At the HSE06 level, a free-standing 2D crystal of ordered MoSe<sub>1.5</sub>Te<sub>0.5</sub> shows a computed maximum bandgap in the neighbourhood of the Fermi energy of 1.820 eV and a computed HOMO-LUMO gap of 1.820 eV.
At the PBEsol level, the point defect Li<sub>Ag</sub> in Mo<sub>7</sub>Ag (C2/m) (1 in every 4 substituted) shows a near-Fermi-level density of states (DOS, window half-width ≈ 0.4 eV) of 0.723 states/eV per atom.
According to optPBE-vdW, a neutral H interstitial in MnFe5CoNi (Immm) (32-atom cell) has a near-Fermi-level density of states (DOS, window half-width ≈ 0.4 eV) of 1.101 states/eV per atom, an electron spin polarization in an energy window around E<sub>F</sub> of -8.53 %, a net spin magnetisation per cell of 67.33 Bohr magnetons and a max. atomic spin moment m<sub>s</sub> of 2.516 Bohr magnetons.
According to LDA, NbRuCu (I4mm) has a near-Fermi-level density of states (DOS, window half-width ≈ 0.2 eV) of 0.746 states/eV per atom and a Fermi-surface average of v<sub>F</sub> of 2.078 10⁵ m/s.
According to r2SCAN, MgInAl (I4mm) has an a-axis length of 3.133 Å and a lattice parameter c of 12.79 Å.
According to r2SCAN, the (11-20) surface of ZnAlPS (R3m) (9.6 Å film) has an E<sub>surf</sub> of 0.79 J m⁻².
At the HISS level, In7P2As2Sb3 (R3m) shows a computed maximum bandgap in the neighbourhood of the Fermi energy of 0.225 eV and a computed HOMO-LUMO gap of 0.225 eV.
At the HSE06 level, the neutral point defect V<sub>C</sub> (next to 6 Hf) in Hf<sub>2</sub>Zr<sub>2</sub>C<sub>3</sub>O (R-3m) (32-atom host supercell, chemical potentials taken from the elemental phases) (remark: doubtful: it includes the strain energy of another functional's geometry) shows a formation energy E<sub>f</sub> of 1.44 eV.